DFT results

crystal	space group	system	theory	remark	result
monoclinic zirconium(IV) oxide	P21/c, #14	oxygen divacancy (V_O–V_O), charge 0, on the O site with 4 Zr at 2.15 to 2.27 Å, atom: Zr with 5 O at 2.04 to 2.22 Å, 2.2 Å from the defect	PBEsol ΔSCF on r2SCAN geometries	such values missed their lab check, which had only other elements	core-level Zr 3d binding-energy shift (relative to the perfect crystal) -1.22 eV
hafnium zirconate (HfZrO4)	Pc, #7	interstitial H atom paired with F on the O site (H_i–F_O), polar orthorhombic phase, Hf and Zr in alternate (001) planes, charge 0, on the O site with 2 Zr at 2.04 to 2.16 Å and 1 Hf at 2.13 Å, atom: Zr with 6 O at 2.05 to 2.35 Å, 1 H at 2.06 Å and 1 F at 2.52 Å, 2.1 Å from the defect	r2SCAN ΔSCF	such values missed their lab check, which had only other elements	core-level Zr 3d binding-energy shift (relative to the perfect crystal) -0.14 eV; initial-state part of the Zr 3d shift (relative to the perfect crystal) 0.02 eV; final-state (screening) part of the Zr 3d shift (relative to the perfect crystal) -0.16 eV